Computed values

r²SCAN with spin–orbit coupling run on Cu2HgSnTe4 [I-42m], at the r2SCAN equilibrium geometry (remark: without dispersion, so weakly bound layers or chains may lie too far apart; its Fermi surface is small, so slight doping could change this greatly; it has a gap, or nearly one, in some functional, so may be no metal) finished: ballistic conductance per area (across the (001) plane) = 0.0151 ×10¹⁵ S/m², ballistic conductance per area (across the (100) plane) = 0.0156 ×10¹⁵ S/m², ballistic conductance per area (across the (110) plane) = 0.0165 ×10¹⁵ S/m², ballistic conductance per area (across the (101) plane) = 0.0167 ×10¹⁵ S/m², ballistic conductance per area (across the (111) plane) = 0.0172 ×10¹⁵ S/m²
r²SCAN run on ScRhGe [Pnma], r2SCAN structure, axes b < a < c finished: ballistic conductance per area (across the (111) plane) = 0.300 ×10¹⁵ S/m²
PBEsol run on BaIn2 [Imma], relaxed using the r2SCAN functional, a the shortest axis and c the longest finished: ballistic conductance per area (across the (001) plane) = 0.124 ×10¹⁵ S/m², ballistic conductance per area (across the (100) plane) = 0.176 ×10¹⁵ S/m², ballistic conductance per area (across the (010) plane) = 0.119 ×10¹⁵ S/m², ballistic conductance per area (across the (110) plane) = 0.167 ×10¹⁵ S/m², ballistic conductance per area (across the (101) plane) = 0.170 ×10¹⁵ S/m², ballistic conductance per area (across the (011) plane) = 0.127 ×10¹⁵ S/m²
r²SCAN with spin–orbit coupling run on Nb4B3C2 [Cmcm], r2SCAN-optimized geometry with lattice parameters c < a < b finished: ballistic conductance per area (across the (111) plane) = 0.409 ×10¹⁵ S/m²